DFT results

Crystal	System	Functional	Remark	Result
dissociative electron capture by gaseous TeCl(NH₂) to give Te(NH₂)⁻ and atomic chlorine	-	r2SCAN-D4//ωB97X-D3(BJ)	not checked against measurements	thermochemical threshold energy at 0 K 1.28 eV
Al substituting for Ir at the Σ3 (111)[1-10] symmetric tilt grain boundary in IrAl with the CsCl structure	one antisite atom per 0.62 nm²	DFT (r2SCAN)	not checked against measurements; the fracture surfaces are metastable; the host has moments that may be an artifact	Rice-Wang change in the work of separation per antisite atom (negative if embrittling) (antisite atom at its most stable site on either fracture surface) -1.44 eV; change in the work of separation per area (antisite atom at its most stable site on either fracture surface) -0.37 J/m²; free-surface segregation energy from a substitutional site in bulk IrAl (negative if bound) (antisite atom at its most stable site on either fracture surface) -3.22 eV
cubic boron monophosphide	Alᵢ, charge +3, no free-carrier scattering, 1e20 defects/cm³	HSE06 (partly with r2SCAN force constants) + T-matrix and Boltzmann transport	the same calculation in r2SCAN missed its lab check on dopants that give free carriers; from a small supercell, whose images affect the defect strongly	reduction of the lattice thermal conductivity at 300 K 51 %; added thermal resistivity at 300 K 2.0 m K/kW
InGaZnO₄ in the amorphous state	O atom (bonded to 1 In, 1 Ga and 1 Zn; 2.64 Å from the defect) at an O vacancy holding one H (charge +1; as H on metal; the missing O was bonded to 1 In, 2 Ga and 1 Zn; nearest metals Ga at 1.9 Å, Zn at 2.1 Å, In at 2.3 Å, Ga at 2.5 Å and Ga at 2.9 Å)	LAK on r2SCAN geometries	such values missed their lab check; a learned potential made the glass	quadrupole coupling C_Q of ¹⁷O 4.40 MHz